Computed values

* BN (F-43m), Ru on B's site, charge +1, no free-carrier scattering, 1e20 defects/cm³, 300 K, relaxation-time approximation: PBEsol (partly with r2SCAN force constants) + T-matrix and Boltzmann transport (remark: the same calculation in r2SCAN missed its lab check on dopants that give free carriers; the defect's scattering is probably a little low; from a small supercell, whose images affect the defect strongly) phonon frequency (below which 50% of the heat is carried) 12 THz, phonon mean free path (below which 50% of the heat is carried) 110 nm
* ZnInGaO4 (R3m), Sn on In's site, ordered model, charge +1, no free-carrier scattering, 1e20 defects/cm³, 300 K, relaxation-time approximation: r2SCAN + T-matrix and Boltzmann transport (remark: this method missed its lab check on dopants that give free carriers; the defect's scattering is probably a little low; the real, disordered material conducts heat much less well) phonon frequency (below which 50% of the heat is carried) 1.7 THz, phonon mean free path (below which 50% of the heat is carried) 180 nm
* 4H-SiC (P6$_3$mc), Nb substituting for C (Nb$_\text{C}$), off-center Nb_C at the k site of the 4H polytype, +2 charge state with 1 unpaired electron, 1×10²⁰ defects cm⁻³, RTA at 300 K without free-carrier scattering: HSE06 (partly with r2SCAN force constants) + T-matrix and Boltzmann transport (remark: the same calculation in r2SCAN missed its lab check on dopants that give free carriers; the defect's scattering is probably a little low; leaves out scattering by the defect's spin or reorientation; from a small supercell, whose images affect the defect strongly) phonon frequency (below which 50% of the heat is carried) 2.1 THz, phonon mean free path (below which 50% of the heat is carried) 2400 nm
* cubic AlSb, Ga substituting for Al (Ga$_\text{Al}$), neutral defects, 1 × 10²⁰ cm⁻³, 300 K, RTA: r2SCAN + T-matrix and Boltzmann transport (remark: this method missed its lab check) phonon frequency (below which 50% of the heat is carried) 1.7 THz, phonon mean free path (below which 50% of the heat is carried) 250 nm
* bixbyite In2O3 (Ia-3), Au on In's site, S6-symmetric In site, charge +2, no free-carrier scattering, 1e20 defects/cm³, 300 K, relaxation-time approximation: HSE06 (partly with r2SCAN force constants) + T-matrix and Boltzmann transport (remark: the same calculation in r2SCAN missed its lab check on dopants that give free carriers; the defect's scattering is probably a little low) phonon frequency (below which 50% of the heat is carried) 1.5 THz, phonon mean free path (below which 50% of the heat is carried) 120 nm
* wurtzite AlN (P6$_3$mc), Ru substituting for Al (Ru$_\text{Al}$), defect charge +1, conc. 1E20 cm-3, temp. 300 K, relaxation-time approx., w/o free-carrier scattering: HSE06 (partly with r2SCAN force constants) + T-matrix and Boltzmann transport (remark: the same calculation in r2SCAN missed its lab check on dopants that give free carriers; the defect's scattering is probably a little low; from a small supercell, whose images affect the defect strongly) phonon frequency (below which 50% of the heat is carried) 6.1 THz, phonon mean free path (below which 50% of the heat is carried) 71 nm
* zinc blende AlP (F$\bar{4}$3m), phosphorus vacancies, defect charge +3, conc. 1E20 cm-3, temp. 300 K, relaxation-time approx., w/o free-carrier scattering: r2SCAN + T-matrix and Boltzmann transport (remark: this method missed its lab check on dopants that give free carriers; the defect's scattering is probably a little low; a lower structure may have been missed; this charge state may not be the stable one) phonon frequency (below which 50% of the heat is carried) 2.0 THz, phonon mean free path (below which 50% of the heat is carried) 220 nm
* beta-Ga2O3 (C2/m), interstitial H, charge +1, no free-carrier scattering, 1e20 defects/cm³, 300 K, relaxation-time approximation: HSE06 (partly with r2SCAN force constants) + T-matrix and Boltzmann transport (remark: the same calculation in r2SCAN missed its lab check on dopants that give free carriers; the defect's scattering is probably a little low) phonon frequency (below which 50% of the heat is carried) 2.2 THz, phonon mean free path (below which 50% of the heat is carried) 77 nm